{"formula": "(001)-stacked superlattice of perovskite-structured SrTiO3 and CaTiO3", "case": "3 and 1 cation planes in turn, stress-free, space group Pmc21", "xc": "GGA-PBEsol", "remark": "not checked against measurements", "lowest Γ-point optical phonon frequency (80-atom cell, no LO-TO splitting) [cm-1]": 47, "frequency of the highest zone-center optical mode (80 atoms per cell, no LO/TO splitting) [cm-1]": 818}
{"formula": "BaTiO3 in the perovskite structure with 6 Nd and 6 Al substituting for Ba and Ti, respectively, per 8 f.u.", "case": "one quasi-random cell, stress-free, space group Ama2", "xc": "GGA-PBEsol", "remark": "not checked against measurements; its symmetry isn't settled; one mode may be slightly unstable; a negative frequency is imaginary", "lowest Γ-point optical phonon frequency (40-atom cell, no LO-TO splitting) [cm-1]": -16, "frequency of the highest zone-center optical mode (40 atoms per cell, no LO/TO splitting) [cm-1]": 789}